DFT results

- CsAl(CO3)2 (space group R-3c, no. 167): r2SCAN meta-GGA volume per atom 13 A^3/atom
- Lu7P3S6 (space group P-31m, no. 162), spin polarization neglected: r2SCAN meta-GGA shear modulus G 49 GPa, Young's modulus E 117 GPa
- NiCr2GeO6 (space group R3, no. 146): r2SCAN+U bulk modulus B_0 228 GPa
- Ca4SbI5 (space group Cmmm, no. 65): r2SCAN+D3 total magnetic moment per atom 0.0 μB per atom